In₂Al₂AsSb₃ in Amm2
functional: PBEsol
density: 4.977 g/cm³
mean distance to the nearest neighbour: 2.629 Å
lattice constant a: 4.390 Å
lattice constant b: 8.843 Å
lattice constant c: 12.44 Å
mean distance from Al to its 4 nearest neighbours: 2.638 Å

Ta4NbVN6 in P3
functional: r²SCAN
density: 11.88 g/cm³
mean distance to the nearest neighbour: 2.071 Å
lattice constant a: 5.174 Å
lattice constant c: 5.737 Å
mean distance from Ta to its 3 nearest neighbours: 2.116 Å
mean distance from Nb to its 3 nearest neighbours: 2.045 Å

LaYO₂I₂ in Imma
functional: PBE+D3(BJ)
density: 5.778 g/cm³
mean distance to the nearest neighbour: 2.643 Å
lattice constant a: 5.692 Å
lattice constant b: 5.706 Å
lattice constant c: 18.18 Å
mean distance from La to its 4 nearest neighbours: 2.390 Å

Cu₃VSeS₃ in R3m
functional: PBEsol
density: 4.475 g/cm³
mean distance to the nearest neighbour: 2.240 Å
lattice constant a: 7.669 Å
lattice constant c: 9.107 Å
mean distance from Se to its 4 nearest neighbours: 2.387 Å
mean distance from S to its 4 nearest neighbours: 2.249 Å

Ga₄B₂Sb₃P₃ in P1
functional: LDA
density: 5.357 g/cm³
mean distance to the nearest neighbour: 2.186 Å
lattice constant a: 6.466 Å
lattice constant b: 6.592 Å
lattice constant c: 6.674 Å
mean distance from P to its nearest neighbour: 2.006 Å

YAl₄GaN₆ in C2
functional: PBE
density: 4.943 g/cm³
mean distance to the nearest neighbour: 2.023 Å
lattice constant a: 5.225 Å
lattice constant b: 9.114 Å
lattice constant c: 5.228 Å
β of the conventional cell: 108.9 °

Ta₄Nb₄C₅P₃ in Cm
functional: PBE
density: 9.666 g/cm³
mean distance to the nearest neighbour: 2.302 Å
lattice constant a: 12.67 Å
lattice constant b: 6.183 Å
lattice constant c: 6.308 Å
β of the conventional cell: 119.7 °

Au₄PbSiP₄ in Amm2
functional: PBEsol
density: 9.615 g/cm³
mean distance to the nearest neighbour: 2.337 Å
lattice constant a: 10.91 Å
lattice constant b: 3.180 Å
lattice constant c: 11.42 Å
mean distance from Pb to its 9 nearest neighbours: 3.367 Å

CdZnO2 in C222
functional: PBE
density: 6.036 g/cm³
mean distance to the nearest neighbour: 2.064 Å
mean distance from Cd to its 4 nearest neighbours: 2.212 Å

LaScNb2O8 in Cm
functional: PBEsol
density: 5.208 g/cm³
mean distance to the nearest neighbour: 1.966 Å
lattice constant a: 14.91 Å
lattice constant b: 3.877 Å
lattice constant c: 5.504 Å
β of the conventional cell: 94.16 °

Sc₄Au₄Sn₃Ge in P4̄3m
functional: r²SCAN
density: 8.806 g/cm³
mean distance to the nearest neighbour: 2.757 Å
lattice constant a: 6.410 Å
mean distance from Sn to its 4 nearest neighbours: 2.795 Å
mean distance from Ge to its 4 nearest neighbours: 2.718 Å

Ag₂Mg₃Zn in P6₃/mmc
functional: r²SCAN
density: 5.165 g/cm³
mean distance to the nearest neighbour: 2.704 Å
lattice constant a: 5.757 Å
lattice constant c: 7.931 Å
mean distance from Zn to its 6 nearest neighbours: 2.619 Å
mean distance from Mg to its 6 nearest neighbours: 2.792 Å